Computed values

Task: estimate the transition-state theory on r²SCAN+rVV10 (no better than guessing on published processes) result for the initial uptake of HfCl4 with no inhibitor on bare Cu(111) versus hydroxylated rutile SnO2(110), with 4.7 terminal OH and 4.7 bridging OH per nm² (at 10 Pa precursor) (remark: this method missed its lab check on sticking probabilities; first steps on ideal surfaces, not a film's selectivity; the limits are for a further step that takes 1 s or no time; this approach missed its lab check on selectivity; uptake on SnO2 may be too high).
Answer: lower limit of log10 r_uptake(Cu(111)) − log10 r_uptake(SnO₂) at 150 °C -3.0, lower limit of log10 r_uptake(Cu(111)) − log10 r_uptake(SnO₂) at 250 °C -5.5, lower limit of log10 r_uptake(Cu(111)) − log10 r_uptake(SnO₂) at 350 °C -7.2, upper limit of log10(R_Cu(111)/R_SnO₂) for uptake at 150 °C 0.0, upper limit of log10(R_Cu(111)/R_SnO₂) for uptake at 250 °C 0.0 and upper limit of log10(R_Cu(111)/R_SnO₂) for uptake at 350 °C 0.0